{"formula": "α-cristobalite SiO2(101) with 4.9 single silanols per nm²", "case": "reaction In-O-H* + SiH3(NiPr2) → In-O-SiH3* + HNiPr2 (next cycle's ligand exchange; following O-H* + InMe3 → O-InMe2* + CH4 and then O-InMe2* + H2O → O-InMe(OH)* + CH4 and then O-InMe(OH)* + H2O → O-In(OH)2* + CH4; the grafted In is bonded to one O and one OH of the surface), 1.63 nm² cell", "xc": "HSE06-D3(BJ)//r2SCAN+rVV10 with a ωB97M-V cluster correction", "remark": "r2SCAN+rVV10 missed its lab check on barriers; a barrierless path may exist; a lower path may exist; other bonds change too; the starting surface has a lower form", "reverse energy barrier from the product state before desorption [eV]": 1.64, "overall barrier height including desorption, max(Ej − Ei) over all states i and later states j [eV]": 1.38}